Calculated properties

an independent-particle absorption spectrum (r²SCAN, shifted to HSE06's gap) predicts that LuO4Y (Cm) (gap: HSE06, wavelength: 589, thickness: 500) has a calculated height of the onset of absorption above the band gap of 0.26 eV, a refractive index at 589 nm of 1.94 and a birefringence at 589 nm of 0.130.

an independent-particle absorption spectrum (r²SCAN, shifted to HSE06's gap) predicts that Bi2Ca2OSr2 (I4/mmm) (gap: HSE06, wavelength: 248, thickness: 500) has a calculated height of the onset of absorption above the band gap of 0.15 eV, a refractive index at 248 nm of 2.11 and a birefringence at 248 nm of 0.254.